formula  space group  system  observed  functional  result
As1 Be2 Na2 P1  P4mm  -  -  DFT-r2SCAN  mass density 2.86 g/cm³; formation energy ΔEcp relative to the most competing phases 30 meV atom⁻¹; cohesive energy 3.20 eV/atom
KAgPdCl6  R3  -  -  r2SCAN+rVV10  mass density 3.43 g/cm³; formation energy ΔEcp relative to the most competing phases 58 meV atom⁻¹; cohesive energy 2.83 eV/atom
RbTa(PO4)2  C2/m  -  -  DFT-r2SCAN  mass density 3.98 g/cm³; formation energy ΔEcp relative to the most competing phases -17 meV atom⁻¹; cohesive energy 5.86 eV/atom
AcSiO2N  P21  -  -  DFT-r2SCAN  mass density 6.65 g/cm³; formation energy ΔEcp relative to the most competing phases 46 meV atom⁻¹; cohesive energy 6.50 eV/atom
germanium(II) fluoride  Pnma  -  GeF2 (P212121): cohesive energy = 4.19 eV per atom (heats of formation); GeF2 (orthorhombic, P212121): density = 3.64 g/cm³ (298 K)  r2SCAN+rVV10  mass density 3.47 g/cm³; formation energy ΔEcp relative to the most competing phases 77 meV atom⁻¹; cohesive energy 4.09 eV/atom
Co1 Ga5 Lu1  P4/mmm  -  -  DFT-r2SCAN  mass density 8.45 g/cm³; formation energy ΔEcp relative to the most competing phases -24 meV atom⁻¹; cohesive energy 3.75 eV/atom; total density of states (TDOS) at EF 0.25 per eV per atom
caesium perchlorate  F-43m  -  CsClO4 (H0_2, Pnma): density = 3.327 g/cm³  DFT-r2SCAN  mass density 2.69 g/cm³; formation energy ΔEcp relative to the most competing phases 90 meV atom⁻¹; cohesive energy 2.90 eV/atom
Cl2 O4 Pa1 U1  P2_1/m  -  -  r2SCAN+rVV10  mass density 6.49 g/cm³; formation energy ΔEcp relative to the most competing phases -2 meV atom⁻¹; cohesive energy 6.62 eV/atom
Cr1 O6 Sc3  R-3  -  -  r2SCAN+U  mass density 4.14 g/cm³; formation energy ΔEcp relative to the most competing phases -7 meV atom⁻¹
MnThO  P21/m  no spin  -  r2SCAN+rVV10  mass density 9.83 g/cm³; cohesive energy 5.75 eV/atom; total density of states (TDOS) at EF 0.501 per eV per atom
Li5 O8 V3  P2/m  -  -  r2SCAN+U  mass density 3.82 g/cm³; formation energy ΔEcp relative to the most competing phases 31 meV atom⁻¹
Fe8 Mn4 Y1  Fmm2  -  -  DFT-r2SCAN  mass density 6.97 g/cm³; cohesive energy 4.16 eV/atom; total density of states (TDOS) at EF 0.69 per eV per atom
B3 P1  R-3m  -  -  DFT-r2SCAN  mass density 2.12 g/cm³; formation energy ΔEcp relative to the most competing phases 257 meV atom⁻¹; cohesive energy 5.61 eV/atom
Eu2 O4 V1  I4/mmm  -  -  DFT-PBE  mass density 7.66 g/cm³; formation energy ΔEcp relative to the most competing phases -19 meV atom⁻¹; cohesive energy 5.92 eV/atom; total density of states (TDOS) at EF 1.31 per eV per atom
K2CoAs2  Cmcm  -  -  r2SCAN+rVV10  mass density 3.47 g/cm³; formation energy ΔEcp relative to the most competing phases 170 meV atom⁻¹; cohesive energy 2.90 eV/atom; total density of states (TDOS) at EF 0.28 per eV per atom
Fe1 P1 Ti1  Pnma  -  -  r2SCAN+rVV10  mass density 6.16 g/cm³; formation energy ΔEcp relative to the most competing phases 11 meV atom⁻¹; cohesive energy 5.46 eV/atom; total density of states (TDOS) at EF 0.45 per eV per atom